Calculations on TiScO (P4/nmm) with DFT (PBEsol) yield a density of states within about 0.2 eV of the Fermi energy of 0.717 states/eV per atom, a G_VRH of 84.90 GPa, a Hill Young's modulus EH of 216.0 GPa, an elastic stiffness c11 of 248.2 GPa, an elastic stiffness c12 of 108.8 GPa and an elastic stiffness c13 of 119.3 GPa.
With r2SCAN meta-GGA, we obtain for Hf4N3O (Cmmm) a density of states within about 0.2 eV of the Fermi energy of 0.326 states/eV per atom.
Calculations on InFe2Mn (Fm-3m) with PBEsol+SOC (remark: not the ground state) yield a density of states within about 0.2 eV of the Fermi energy of 1.303 states/eV per atom, a maximum site-projected spin moment of 2.690 Bohr magnetons and a maximum absolute site-resolved orbital moment m_orb of 0.085 Bohr magnetons.
Calculations on Al3InN2As2 (P3m1) (+1% equibiaxial strain in (11-20), other strain components zero) with HSE06 hybrid DFT yield a density of states within about 0.2 eV of the Fermi energy of 0.052 states/eV per atom.
Calculations on SnAg4Pt (C2/m) with DFT (PBEsol) (remark: doubtful) yield a density of states within about 0.2 eV of the Fermi energy of 0.303 states/eV per atom.
Calculations on Cu2NiNb (Pmmn) with N12 yield a density of states within about 0.2 eV of the Fermi energy of 0.631 states/eV per atom.
With vdW-DF3-opt1, we obtain for Y5Ag (P4/mmm) a density of states within about 0.2 eV of the Fermi energy of 1.435 states/eV per atom.
Calculations on Fe5Hf (F-43m) (5 GPa) with r2SCAN meta-GGA yield a density of states within about 0.2 eV of the Fermi energy of 0.369 states/eV per atom, a degree of spin polarisation around EF of -31.27 % and a maximum site-projected spin moment of 3.022 Bohr magnetons.
With optB86b-vdW, we obtain for NiFeCo2Zr2 (C2/m) a density of states within about 0.2 eV of the Fermi energy of 0.971 states/eV per atom, a degree of spin polarisation around EF of -23.09 % and a maximum site-projected spin moment of 1.792 Bohr magnetons.
Calculations on MgSc2InN (P4/mmm) with DFT (PBEsol) yield a density of states within about 0.2 eV of the Fermi energy of 0.227 states/eV per atom, a G_VRH of 79.67 GPa, a Hill Young's modulus EH of 189.9 GPa, an elastic stiffness c11 of 217.2 GPa, an elastic stiffness c12 of 54.68 GPa and an elastic stiffness c13 of 59.04 GPa.
Calculations on ScErO2 (R-3m) with DFT (PBEsol) yield a density of states within about 0.2 eV of the Fermi energy of 1.875 states/eV per atom, an average electron speed at the Fermi level of 0.647 10⁵ m/s, a degree of spin polarisation around EF of -90.86 % and a maximum site-projected spin moment of 2.646 Bohr magnetons.
With HSE06 hybrid DFT, we obtain for MoTi2S5Se (P3m1) a density of states within about 0.2 eV of the Fermi energy of 0.191 states/eV per atom.
Calculations on CuCaF6 (R-3) (ε_biax = +1.6% in the (0001) plane) with DFT-LDA (remark: doubtful: the average over energy may be far from the value at the Fermi level itself, and can even change the other way) yield a density of states within about 0.2 eV of the Fermi energy of 0.663 states/eV per atom.
Calculations on BeCdPH (P3m1) with WC yield a density of states within about 0.2 eV of the Fermi energy of 0.166 states/eV per atom and an average electron speed at the Fermi level of 4.643 10⁵ m/s.
Calculations on Rh4Ti2SiGe (Cmmm) (ε_biax = +0.75% in the (001) plane) with HISS yield a density of states within about 0.2 eV of the Fermi energy of 0.097 states/eV per atom, a strain energy Es of 2.635 meV atom⁻¹ and an average in-plane normal stress (+ tensile, − compressive) of 4.143 GPa.
Calculations on niobium arsenide (NbAs) (P4/nmm) (constrained to the HfAs lattice) with MS1 yield a density of states within about 0.2 eV of the Fermi energy of 0.682 states/eV per atom and an average electron speed at the Fermi level of 4.318 10⁵ m/s.